Computed values

## thermal atomic layer deposition of NiSi on NiSi(010) (Ni/Si-terminated, axes b < a < c), doses Ni(CO)4, SiH4, H2 in sequence, doses: 10 Pa for 2 s then 100 Pa for 10 s then 100 Pa for 10 s, with 5 s purges
a mean-field microkinetic model on optB88-vdW//rev-vdW-DF2 (worse than guessing on published processes) results
remark: this model missed its lab check; growth from the precursor alone may be false; the model has no sink for the precursor's carbon, so any that stays limits growth; saturation is unsure, as dense layers rebuild the surface; unlimited, CVD-like growth from an endless supply of gas, off the film's composition, with solid C favoured; the amount may depend on the film's assumed reach
net growth per cycle (GPC) of Ni at 100 °C: 57 atoms/nm²
net growth per cycle (GPC) of Si at 100 °C: 92 atoms/nm²